[HSE06] (100)-oriented Au3Lu surface (space group Pmmn, No. 59), 7.4 Å thin film (remark: doubtful): DOS near EF (about ±0.2 eV) = 0.316 states/eV per atom
[HSE06] KGeO6I (space group P312), (11-20) surface, 5.0 Å film: E_surf = 0.76 J m⁻²
[SevenNet-l3i5 (machine-learned potential)] TaYN2O (space group Pnma, No. 62): bulk modulus B0 = 212 GPa
[HSE06] Sn2Si6C7Ge (space group Cm, No. 8), neutral silicon vacancy defect (Vac(Si)) (site 6 of 6), 32-atom supercell (remark: doubtful: the cell, or its vacuum, may be too small for this result): DOS near EF (about ±0.4 eV) = 0.093 states/eV per atom
[HSE03] ZrHfS2Se2 (space group C2/m, No. 12), two-dimensional crystal, 2L: calculated energy gap = 1.28 eV
[MACE-MPA-0+D3(BJ) (machine-learned potential)] Pt3MgO8 (space group R-3m, No. 166): C44 = 26.03 GPa, isotropic Poisson ratio (VRH) = 0.272
[PBEsol] Al12Cr, (001) surface slab, thickness of about 8 Å, with substitution of the outermost Al by Ga (remark: doubtful): magnetic moment per atom = 0.07 μ_B/atom
[HSE06] (100)-oriented BiCaLi surface (space group Pnma, No. 62), 3.8 Å thin film: electron affinity = 1.88 eV
[HSE06] (110)-oriented Al4Ni2PtCo surface (space group P4mm, No. 99), 8.1 Å thin film (remark: doubtful: it includes the strain energy of another functional's geometry): E_surf = 1.59 J m⁻²
[r2SCAN] SnGe2C3Si2 (space group P1, No. 1): θD^el = 627.8 K
[PBEsol] SrGeF (space group R-3m, No. 166): E_f = -2.20 eV/atom
[HSE06] (10-10)-oriented AlGeO3 surface (space group P-31m, No. 162), 4.2 Å thin film: E_surf = 1.37 J m⁻²
[r2SCAN] Ag5Te2Se (space group C2/c, No. 15): DOS near EF (about ±0.4 eV) = 0.367 states/eV per atom
[vdW-DF3-opt1] (100)-oriented AuPtMg2Ba surface (space group I4mm, No. 107), 6.6 Å thin film (remark: doubtful): work function Φ = 3.51 eV
[HSE06] La3CuGeS7 (space group P63), P substituting for S (site 2 of 3), 1 in 14: calculated widest band gap in the vicinity of the Fermi level = 1.240 eV, calculated energy separation between the highest filled and lowest empty states = 0.714 eV, total spin magnetic moment of the cell = 1 Bohr magnetons, largest atomic spin magnetic moment = 0.265 Bohr magnetons [measured: undoped La3CuGeS7 (hexagonal, P63): band gap = 2.57 eV (approximate)]
[r²SCAN-L] In2AgAuPd (space group P3m1, No. 156): DOS near EF (about ±0.4 eV) = 0.390 states/eV per atom
[r2SCAN] (11-20)-oriented InNbS2 surface (space group P-6m2, No. 187), 6.6 Å thin film: DOS near EF (about ±0.2 eV) = 0.340 states/eV per atom
[r²SCAN+D3(BJ)] V2O5 (space group P21/c, No. 14), two-dimensional crystal, 1 ML: conduction-band effective mass = 0.82 m₀
[r2SCAN] (010)-oriented Cd3Mg2STe4 surface (space group Cm, No. 8), 6.7 Å thin film: E_surf = 0.36 J m⁻²
[MVS] Zn12CuAg3 (space group P4/mmm, No. 123): DOS near EF (about ±0.4 eV) = 0.247 states/eV per atom
[rVV10] AlNaP2Se6 (space group C2, No. 5), two-dimensional crystal, 2L: electron affinity = 4.36 eV
[optPBE-vdW] zircon-type VScO4 (space group I41/amd, No. 141), platinum-for-scandium substitution (Pt(Sc)), substituted fraction x = 1/6 (remark: doubtful: it includes the strain energy of another functional's geometry): ΔE_sub = 10.74 eV
[HSE06] SnSc3CN (space group P-3m1, No. 164), neutral scandium antisite on the tin site (Sc(Sn)), 36-atom supercell (remark: doubtful: the average over energy may be far from the value at the Fermi level itself, and can even change the other way): DOS near EF (about ±0.4 eV) = 0.294 states/eV per atom
[r2SCAN] Al2LaGe2 (space group P-3m1, No. 164), zinc-for-aluminum substitution (Zn(Al)), substituted fraction x = 1/12: lattice constant a = 4.263 Å, c-axis lattice parameter = 7.096 Å, average distance from the dopant site to its 4 nearest neighbors = 2.577 Å, atomic volume change ΔΩ/Ω0 = -0.160 %